Relaxed structures from a DFT study of Al substituting for Ta at the (11-22) twin boundary in WC-type TaN

They can include metastable forms and reference structures, such as a clean host or a free molecule. Learned potentials proposed many of the starting structures, and made any amorphous part.

A slab (1 Al, 104 N and 103 Ta atoms), relaxed in r2SCAN with the first 24 atoms held:
208
Lattice="5.0862 8.2328 0 -5.0862 8.2328 0 0 0 39.57" pbc="T T F"
Ta 0.494 4.052 17.817
Ta -4.592 8.169 17.817
Ta 0.494 8.169 17.817
Ta 0.494 12.285 17.817
N -2.828 4.882 18.742
N 2.258 4.882 18.742
N -2.828 8.999 18.742
N 2.258 8.998 18.742
Ta -1.891 7.058 18.809
Ta 3.195 7.058 18.809
Ta -1.891 11.175 18.809
Ta 3.195 11.174 18.809
Ta 1.895 5 20.758
N -2.254 6.94 20.825
N 2.832 6.94 20.825
Ta -3.191 9.116 20.758
Ta 1.895 9.116 20.758
N -2.254 11.057 20.825
N 2.832 11.057 20.825
Ta 1.895 13.233 20.758
Ta -0.491 1.994 21.75
Ta -0.491 6.11 21.75
Ta -0.491 10.227 21.75
Ta -0.491 14.343 21.75
Al -4.44 8.434 5.758
N 2.283 5.467 6.502
Ta -1.97 7.214 6.52
Ta 3.091 7.308 6.489
N -2.942 9.578 6.481
N 2.219 9.585 6.542
Ta -2.015 11.44 6.531
Ta 3.087 11.41 6.537
N -2.789 5.342 6.569
Ta 0.531 14.452 7.429
Ta 0.463 2.238 7.52
Ta 0.511 6.227 7.46
Ta 0.471 10.358 7.46
N -0.364 4.241 7.62
N -0.391 8.324 7.57
N 4.759 8.38 7.559
N -0.387 12.432 7.587
Ta -2.025 5.235 8.54
Ta 3.066 5.256 8.518
N -2.869 7.295 8.5
N 2.223 7.321 8.49
Ta -2.046 9.356 8.504
Ta 3.049 9.371 8.52
N -2.859 11.442 8.514
N 2.216 11.422 8.509
Ta -4.574 8.29 9.539
Ta 0.499 8.287 9.531
N -0.33 10.348 9.534
Ta 0.499 12.402 9.539
N -0.318 14.475 9.536
N -0.333 2.123 9.571
Ta 0.507 4.187 9.573
N -0.321 6.243 9.552
N -2.88 5.194 10.593
N 2.217 5.201 10.588
Ta -2.035 7.246 10.586
Ta 3.057 7.251 10.579
N -2.88 9.309 10.577
N 2.208 9.311 10.582
Ta -2.034 11.36 10.585
Ta 3.052 11.361 10.597
Ta 0.513 2.082 11.612
N -0.338 4.144 11.622
Ta 0.514 6.205 11.61
N -0.338 8.26 11.605
N 4.751 8.257 11.607
Ta 0.51 10.313 11.602
N -0.337 12.374 11.606
Ta 0.512 14.431 11.604
Ta -2.032 5.151 12.643
Ta 3.057 5.152 12.639
N -2.881 7.209 12.641
N 2.208 7.211 12.64
Ta -2.031 9.266 12.639
Ta 3.054 9.265 12.64
N -2.88 11.326 12.642
N 2.204 11.324 12.644
N -0.337 2.043 13.671
Ta 0.512 4.105 13.672
N -0.336 6.161 13.671
Ta -4.575 8.219 13.669
Ta 0.512 8.221 13.669
N -0.337 10.275 13.667
Ta 0.511 12.336 13.668
N -0.336 14.392 13.668
N -2.879 5.107 14.697
N 2.208 5.107 14.697
Ta -2.036 7.17 14.696
Ta 3.05 7.169 14.696
N -2.878 9.223 14.696
N 2.208 9.223 14.696
Ta -2.036 11.285 14.696
Ta 3.05 11.285 14.697
Ta 0.505 2.012 15.731
N -0.322 4.064 15.734
Ta 0.505 6.129 15.732
N -0.322 8.181 15.733
N 4.764 8.18 15.733
Ta 0.505 10.245 15.731
N -0.322 12.297 15.733
Ta 0.505 14.361 15.731
Ta -2.024 5.053 16.757
Ta 3.062 5.053 16.756
N -2.879 7.103 16.78
N 2.207 7.103 16.78
Ta -2.024 9.17 16.756
Ta 3.062 9.169 16.756
N -2.879 11.219 16.78
N 2.207 11.219 16.78
N -0.358 1.932 17.662
N -0.358 6.049 17.662
N -0.358 10.165 17.662
N -0.358 14.282 17.661
N 0.361 3.99 21.905
N -4.725 8.107 21.905
N 0.361 8.107 21.905
N 0.361 12.223 21.905
N -2.204 5.045 22.786
N 2.882 5.044 22.787
Ta -3.059 7.112 22.811
Ta 2.027 7.111 22.811
N -2.204 9.162 22.786
N 2.882 9.161 22.786
Ta -3.059 11.228 22.811
Ta 2.027 11.228 22.81
N 0.325 2.006 23.833
Ta -0.502 4.071 23.835
N 0.326 6.122 23.833
Ta -0.502 8.187 23.836
Ta 4.584 8.187 23.835
N 0.325 10.239 23.833
Ta -0.502 12.304 23.836
N 0.325 14.356 23.833
Ta -3.047 5.112 24.87
Ta 2.039 5.11 24.873
N -2.205 7.166 24.869
N 2.881 7.164 24.869
Ta -3.047 9.229 24.872
Ta 2.039 9.227 24.87
N -2.206 11.282 24.872
N 2.881 11.282 24.868
Ta -0.508 2.047 25.897
N 0.341 4.101 25.897
Ta -0.509 6.161 25.898
N -4.748 8.219 25.896
N 0.34 8.217 25.894
Ta -0.51 10.28 25.898
N 0.337 12.336 25.898
Ta -0.51 14.395 25.899
N 2.882 5.149 26.934
N -2.203 5.152 26.921
Ta -3.053 7.213 26.927
Ta 2.033 7.206 26.927
N -2.203 9.271 26.926
N 2.884 9.268 26.918
Ta -3.052 11.324 26.935
Ta 2.032 11.328 26.922
N 0.341 2.087 27.952
Ta -0.504 4.138 27.96
N 0.345 6.193 27.957
Ta -0.51 8.257 27.953
Ta 4.577 8.261 27.956
N 0.335 10.321 27.954
Ta -0.511 12.375 27.965
N 0.337 14.438 27.959
Ta -3.057 5.193 28.971
Ta 2.038 5.175 29.003
N -2.21 7.252 28.97
N 2.877 7.253 28.97
Ta -3.035 9.312 28.995
Ta 2.03 9.309 28.966
N -2.212 11.368 29.014
N 2.88 11.371 28.97
Ta -0.496 2.122 30.016
N 0.35 4.164 30.034
Ta -0.509 6.228 30.007
N -4.764 8.312 30.034
N 0.319 8.304 30.009
Ta -0.506 10.347 30.031
N 0.328 12.429 30.008
Ta -0.503 14.483 30.027
N -2.226 5.248 31.015
N 2.852 5.273 31.05
Ta 2.018 7.331 31.013
N -2.153 9.347 30.977
N 2.859 9.37 31.042
Ta 2.035 11.434 31.032
Ta -3.024 7.325 31.066
Ta -3.053 11.354 31.15
N 0.365 6.312 31.928
N 0.273 2.209 31.983
N 0.37 10.423 31.982
N 0.364 14.564 31.993
Ta -0.475 4.147 32.112
Ta -0.575 8.253 32.12
Ta 4.522 8.333 32.069
Ta -0.468 12.435 32.105
N -2.149 7.218 32.915
Ta -3.023 5.273 33.016
Ta 1.955 5.376 33.046
N 2.823 7.533 33.03
Ta 1.953 9.374 33.011
N 2.847 11.667 33.055
N -2.05 12.05 33.227

A slab (104 N and 104 Ta atoms), relaxed in r2SCAN with the first 24 atoms held:
208
Lattice="5.0862 8.2328 0 -5.0862 8.2328 0 0 0 39.57" pbc="T T F"
Ta 0.494 4.052 17.817
Ta -4.592 8.169 17.817
Ta 0.494 8.169 17.817
Ta 0.494 12.285 17.817
N -2.828 4.882 18.742
N 2.258 4.882 18.742
N -2.828 8.999 18.742
N 2.258 8.998 18.742
Ta -1.891 7.058 18.809
Ta 3.195 7.058 18.809
Ta -1.891 11.175 18.809
Ta 3.195 11.174 18.809
Ta 1.895 5 20.758
N -2.254 6.94 20.825
N 2.832 6.94 20.825
Ta -3.191 9.116 20.758
Ta 1.895 9.116 20.758
N -2.254 11.057 20.825
N 2.832 11.057 20.825
Ta 1.895 13.233 20.758
Ta -0.491 1.994 21.75
Ta -0.491 6.11 21.75
Ta -0.491 10.227 21.75
Ta -0.491 14.343 21.75
N -2.824 5.482 6.502
N 2.262 5.482 6.502
Ta -1.985 7.275 6.524
Ta 3.101 7.275 6.524
N -2.824 9.599 6.502
N 2.262 9.599 6.502
Ta -1.985 11.392 6.524
Ta 3.101 11.391 6.524
Ta 0.474 2.142 7.467
Ta 0.474 6.258 7.467
Ta 0.474 10.374 7.467
Ta 0.474 14.491 7.467
N -0.374 4.224 7.602
N -0.374 8.34 7.602
N 4.712 8.34 7.602
N -0.374 12.457 7.602
Ta -2.036 5.251 8.522
Ta 3.05 5.251 8.522
N -2.864 7.316 8.509
N 2.222 7.316 8.509
Ta -2.036 9.367 8.522
Ta 3.05 9.367 8.522
N -2.864 11.432 8.509
N 2.222 11.432 8.51
N -0.323 2.122 9.543
Ta 0.505 4.173 9.544
N -0.323 6.238 9.543
Ta -4.582 8.289 9.544
Ta 0.505 8.29 9.544
N -0.323 10.354 9.543
Ta 0.505 12.406 9.544
N -0.323 14.471 9.543
N -2.875 5.197 10.587
N 2.211 5.197 10.587
Ta -2.035 7.247 10.588
Ta 3.051 7.247 10.588
N -2.875 9.313 10.587
N 2.211 9.313 10.587
Ta -2.035 11.363 10.588
Ta 3.051 11.363 10.588
Ta 0.513 2.082 11.607
N -0.337 4.143 11.61
Ta 0.513 6.199 11.607
N -0.337 8.26 11.61
N 4.75 8.259 11.61
Ta 0.513 10.315 11.607
N -0.337 12.376 11.61
Ta 0.513 14.431 11.607
Ta -2.03 5.151 12.64
Ta 3.056 5.151 12.64
N -2.88 7.209 12.643
N 2.206 7.209 12.643
Ta -2.03 9.267 12.64
Ta 3.056 9.267 12.64
N -2.88 11.325 12.643
N 2.206 11.325 12.643
N -0.336 2.043 13.67
Ta 0.512 4.104 13.669
N -0.336 6.159 13.67
Ta -4.574 8.22 13.669
Ta 0.512 8.22 13.669
N -0.336 10.276 13.67
Ta 0.512 12.337 13.669
N -0.336 14.392 13.67
N -2.878 5.107 14.697
N 2.208 5.107 14.697
Ta -2.036 7.169 14.697
Ta 3.05 7.169 14.697
N -2.878 9.223 14.697
N 2.208 9.223 14.697
Ta -2.036 11.286 14.696
Ta 3.05 11.286 14.697
Ta 0.505 2.012 15.731
N -0.322 4.064 15.734
Ta 0.505 6.129 15.731
N -0.322 8.18 15.734
N 4.764 8.181 15.734
Ta 0.505 10.245 15.731
N -0.322 12.297 15.734
Ta 0.505 14.362 15.731
Ta -2.024 5.053 16.756
Ta 3.062 5.053 16.756
N -2.879 7.103 16.781
N 2.207 7.103 16.781
Ta -2.024 9.17 16.756
Ta 3.062 9.17 16.756
N -2.879 11.219 16.78
N 2.207 11.219 16.781
N -0.357 1.932 17.662
N -0.357 6.049 17.662
N -0.357 10.165 17.662
N -0.357 14.282 17.662
N 0.361 3.99 21.905
N -4.725 8.106 21.905
N 0.361 8.107 21.905
N 0.361 12.223 21.905
N -2.204 5.045 22.787
N 2.882 5.045 22.787
Ta -3.059 7.111 22.811
Ta 2.027 7.111 22.811
N -2.204 9.161 22.787
N 2.882 9.161 22.787
Ta -3.059 11.228 22.811
Ta 2.027 11.228 22.811
N 0.325 2.006 23.834
Ta -0.502 4.07 23.836
N 0.325 6.122 23.834
Ta -0.502 8.187 23.836
Ta 4.584 8.187 23.836
N 0.325 10.239 23.834
Ta -0.502 12.303 23.836
N 0.325 14.355 23.834
Ta -3.047 5.111 24.871
Ta 2.039 5.111 24.871
N -2.205 7.165 24.87
N 2.881 7.165 24.87
Ta -3.047 9.227 24.871
Ta 2.039 9.227 24.871
N -2.205 11.281 24.87
N 2.881 11.281 24.87
Ta -0.509 2.046 25.898
N 0.339 4.101 25.897
Ta -0.509 6.162 25.898
N -4.747 8.218 25.897
N 0.339 8.218 25.897
Ta -0.509 10.279 25.898
N 0.339 12.334 25.897
Ta -0.509 14.395 25.898
N -2.203 5.151 26.924
N 2.883 5.151 26.924
Ta -3.053 7.209 26.927
Ta 2.033 7.209 26.927
N -2.203 9.267 26.924
N 2.883 9.267 26.924
Ta -3.053 11.325 26.927
Ta 2.033 11.325 26.927
N 0.339 2.085 27.957
Ta -0.51 4.141 27.96
N 0.339 6.202 27.957
Ta -0.51 8.257 27.96
Ta 4.576 8.257 27.96
N 0.34 10.318 27.957
Ta -0.51 12.374 27.96
N 0.34 14.434 27.957
Ta -3.049 5.189 28.98
Ta 2.038 5.189 28.98
N -2.208 7.255 28.98
N 2.878 7.255 28.98
Ta -3.049 9.305 28.98
Ta 2.038 9.305 28.98
N -2.208 11.371 28.98
N 2.878 11.371 28.98
Ta -0.502 2.115 30.023
N 0.325 4.18 30.025
Ta -0.502 6.231 30.023
N -4.761 8.296 30.025
N 0.325 8.296 30.025
Ta -0.502 10.348 30.023
N 0.325 12.413 30.025
Ta -0.502 14.464 30.023
Ta -3.048 7.309 31.046
Ta 2.038 7.309 31.045
Ta -3.048 11.426 31.045
Ta 2.038 11.426 31.045
N -2.22 5.258 31.058
N 2.867 5.258 31.058
N -2.22 9.375 31.058
N 2.866 9.375 31.058
N 0.377 2.166 31.965
N 0.377 6.283 31.965
N 0.377 10.399 31.965
N 0.377 14.515 31.965
Ta -0.471 4.2 32.101
Ta -0.471 8.316 32.1
Ta 4.615 8.316 32.1
Ta -0.471 12.432 32.1
Ta -3.099 5.217 33.044
Ta 1.986 5.218 33.044
Ta -3.099 9.335 33.044
Ta 1.987 9.335 33.043
N -2.26 7.542 33.065
N 2.827 7.542 33.065
N -2.26 11.658 33.065
N 2.826 11.657 33.065

A slab (104 N and 104 Ta atoms), relaxed in r2SCAN with the first 24 atoms held:
208
Lattice="5.0862 8.2328 0 -5.0862 8.2328 0 0 0 39.57" pbc="T T F"
Ta 0.494 4.052 17.817
Ta -4.592 8.169 17.817
Ta 0.494 8.169 17.817
Ta 0.494 12.285 17.817
N -2.828 4.882 18.742
N 2.258 4.882 18.742
N -2.828 8.999 18.742
N 2.258 8.998 18.742
Ta -1.891 7.058 18.809
Ta 3.195 7.058 18.809
Ta -1.891 11.175 18.809
Ta 3.195 11.174 18.809
Ta 1.895 5 20.758
N -2.254 6.94 20.825
N 2.832 6.94 20.825
Ta -3.191 9.116 20.758
Ta 1.895 9.116 20.758
N -2.254 11.057 20.825
N 2.832 11.057 20.825
Ta 1.895 13.233 20.758
Ta -0.491 1.994 21.75
Ta -0.491 6.11 21.75
Ta -0.491 10.227 21.75
Ta -0.491 14.343 21.75
Ta -4.459 8.387 5.649
Ta 3.085 7.378 6.441
Ta -1.953 3.187 6.532
N 2.287 5.456 6.5
Ta -2.016 7.218 6.503
N -2.955 9.569 6.486
N 2.234 9.604 6.53
Ta -2.049 11.477 6.527
N -2.739 5.329 6.595
Ta 0.535 6.213 7.442
Ta 0.462 10.353 7.449
Ta 0.529 14.462 7.437
Ta 0.471 2.233 7.526
N 4.78 8.376 7.513
N -0.351 4.253 7.626
N -0.39 8.329 7.554
N -0.383 12.438 7.572
Ta 3.069 5.264 8.507
N -2.874 7.287 8.502
N 2.221 7.323 8.495
Ta -2.04 9.351 8.499
Ta 3.045 9.375 8.514
N -2.85 11.445 8.512
N 2.215 11.42 8.515
Ta -2.017 5.222 8.563
Ta -4.575 8.287 9.547
Ta 0.502 8.285 9.524
N -0.328 10.347 9.524
Ta 0.501 12.398 9.539
N -0.324 14.48 9.542
N -0.337 2.118 9.582
Ta 0.511 4.19 9.575
N -0.324 6.241 9.554
N -2.882 5.19 10.597
N 2.218 5.204 10.586
Ta -2.033 7.246 10.585
Ta 3.056 7.255 10.577
N -2.882 9.308 10.575
N 2.204 9.309 10.579
Ta -2.032 11.363 10.58
Ta 3.053 11.359 10.6
Ta 0.513 2.082 11.613
N -0.335 4.143 11.624
Ta 0.515 6.205 11.61
N -0.338 8.259 11.601
N 4.75 8.255 11.608
Ta 0.509 10.311 11.601
N -0.337 12.373 11.604
Ta 0.511 14.429 11.606
Ta -2.032 5.151 12.645
Ta 3.056 5.152 12.638
N -2.881 7.208 12.641
N 2.208 7.211 12.639
Ta -2.031 9.266 12.638
Ta 3.053 9.265 12.641
N -2.879 11.326 12.64
N 2.204 11.323 12.645
N -0.337 2.042 13.671
Ta 0.513 4.105 13.672
N -0.336 6.161 13.671
Ta -4.574 8.219 13.669
Ta 0.512 8.221 13.668
N -0.337 10.275 13.666
Ta 0.511 12.335 13.668
N -0.336 14.391 13.668
N -2.879 5.106 14.697
N 2.209 5.107 14.696
Ta -2.036 7.17 14.697
Ta 3.05 7.169 14.696
N -2.878 9.223 14.695
N 2.207 9.222 14.696
Ta -2.036 11.285 14.695
Ta 3.05 11.285 14.698
Ta 0.505 2.012 15.732
N -0.322 4.064 15.734
Ta 0.505 6.129 15.732
N -0.322 8.181 15.732
N 4.764 8.18 15.733
Ta 0.505 10.245 15.731
N -0.322 12.297 15.732
Ta 0.505 14.361 15.731
Ta -2.024 5.053 16.757
Ta 3.063 5.053 16.756
N -2.879 7.103 16.78
N 2.207 7.103 16.779
Ta -2.024 9.17 16.756
Ta 3.063 9.169 16.756
N -2.879 11.219 16.779
N 2.207 11.219 16.78
N -0.357 1.932 17.662
N -0.357 6.049 17.662
N -0.357 10.165 17.661
N -0.357 14.282 17.661
N 0.361 3.99 21.905
N -4.726 8.107 21.905
N 0.361 8.107 21.905
N 0.361 12.223 21.905
N -2.204 5.045 22.786
N 2.882 5.044 22.787
Ta -3.059 7.112 22.811
Ta 2.027 7.111 22.811
N -2.204 9.161 22.786
N 2.882 9.161 22.786
Ta -3.059 11.228 22.811
Ta 2.027 11.228 22.81
N 0.325 2.006 23.833
Ta -0.502 4.071 23.836
N 0.325 6.122 23.833
Ta -0.502 8.187 23.836
Ta 4.584 8.187 23.835
N 0.324 10.239 23.833
Ta -0.503 12.304 23.836
N 0.325 14.355 23.833
Ta -3.048 5.112 24.87
Ta 2.039 5.109 24.873
N -2.205 7.166 24.869
N 2.881 7.164 24.869
Ta -3.047 9.229 24.872
Ta 2.038 9.227 24.87
N -2.206 11.282 24.872
N 2.881 11.282 24.868
Ta -0.509 2.046 25.897
N 0.34 4.101 25.897
Ta -0.509 6.161 25.898
N -4.748 8.219 25.896
N 0.339 8.217 25.894
Ta -0.511 10.28 25.899
N 0.337 12.336 25.898
Ta -0.511 14.395 25.899
N 2.881 5.149 26.934
N -2.203 5.152 26.921
Ta -3.053 7.213 26.927
Ta 2.033 7.206 26.927
N -2.203 9.271 26.926
N 2.883 9.267 26.919
Ta -3.053 11.324 26.935
Ta 2.032 11.328 26.922
N 0.341 2.087 27.952
Ta -0.505 4.138 27.96
N 0.345 6.193 27.957
Ta -0.511 8.256 27.953
Ta 4.576 8.261 27.956
N 0.334 10.321 27.954
Ta -0.511 12.375 27.965
N 0.336 14.438 27.959
Ta -3.057 5.192 28.971
Ta 2.037 5.174 29.003
N -2.21 7.252 28.97
N 2.877 7.253 28.97
Ta -3.036 9.312 28.996
Ta 2.029 9.309 28.966
N -2.212 11.368 29.014
N 2.88 11.371 28.97
Ta -0.497 2.121 30.016
N 0.349 4.164 30.034
Ta -0.51 6.227 30.007
N -4.765 8.312 30.034
N 0.319 8.304 30.009
Ta -0.507 10.346 30.031
N 0.328 12.428 30.008
Ta -0.504 14.483 30.027
N -2.227 5.248 31.015
N 2.851 5.273 31.05
Ta 2.017 7.33 31.013
N -2.154 9.346 30.977
N 2.858 9.37 31.043
Ta 2.034 11.433 31.032
Ta -3.025 7.325 31.066
Ta -3.054 11.354 31.149
N 0.364 6.312 31.927
N 0.272 2.209 31.982
N 0.369 10.422 31.982
N 0.363 14.563 31.993
Ta -0.476 4.146 32.112
Ta -0.576 8.252 32.119
Ta 4.521 8.331 32.069
Ta -0.469 12.433 32.105
N -2.15 7.217 32.915
Ta -3.025 5.274 33.016
Ta 1.953 5.376 33.047
N 2.822 7.532 33.029
Ta 1.951 9.374 33.011
N 2.846 11.668 33.056
N -2.05 12.051 33.227
